strontium disulfide (space group I4/mcm, no. 140); the Bethe-Salpeter equation for an X-ray absorption spectrum (on r2SCAN's bands); BSE-calculated cross-section σ at the first peak of the sulfur K-edge NEXAFS spectrum 0.35 Mb
Zn3Al2SeS5 (space group R3, no. 146); the Bethe-Salpeter equation for an X-ray absorption spectrum (on r2SCAN's bands) (remark: at one of S's 3 sites); BSE-calculated cross-section σ at the first peak of the sulfur K-edge NEXAFS spectrum 0.27 Mb